Calculated properties

SCAN predicts that Cd2GeSe4 (I-4) has a directional harmonic mean hole mass ⟨1/m_h*⟩⁻¹ of 0.343 mₑ.
Stillinger-Weber (force field) predicts that Cd7HgTe8 (P3m1) has a softest optical mode frequency at q = 0 (negative if unstable) of 18.20 cm⁻¹.
SCAN predicts that Ti2CS (R3m) (remark: doubtful: the average over energy may be far from the value at the Fermi level itself, and can even change the other way) has a mean density of states in a window of roughly ±0.2 eV centred on E_F of 0.165 states/eV per atom.
PET-MAD-S 1.6 (machine-learned potential) gives BeNa2GeSe4 (I-4) a volume per atom of 24 A^3/atom.
r2SCAN+D3(BJ) gives ordered HfS0.5SeTe0.5 (P3m1) (-0.75% [11-20] uniaxial strain) (remark: without LO-TO splitting) a highest-frequency Γ mode without LO–TO splitting of 298 cm⁻¹.
LAK predicts that AlGa2AsSb2 (Imm2) has a directional harmonic mean hole mass ⟨1/m_h*⟩⁻¹ of 0.154 mₑ.
hybrid DFT (HSE06) gives GaPdPtMg (Pmmm) (remark: doubtful: it includes the strain energy of another functional's geometry) a formation enthalpy of -0.9 eV/atom.
DFT (r2SCAN) predicts that hexagonal antiperovskite Ba3NSb has a formation enthalpy of -1.1 eV/atom.